Calculated properties

- Al$_{3}$CrO$_{6}$ (R3, No. 146): r2SCAN largest spin moment on one atom 2.865 μB
- AuLi$_{3}$Ni$_{2}$O$_{4}$ (Fddd, No. 70): PBE+U largest spin moment on one atom 1.680 μB
- sodium ferrate(VI) (Na$_{2}$FeO$_{4}$) (Cmcm, No. 63), -0.8% equibiaxial strain in (001): PBE largest spin moment on one atom 1.179 μB, energy relative to the unstrained cell 0.316 meV/atom, mean in-plane stress, positive in tension -0.483 GPa
- LaCo2GeSi (P4/nmm): PBE largest spin moment on one atom 0.380 μB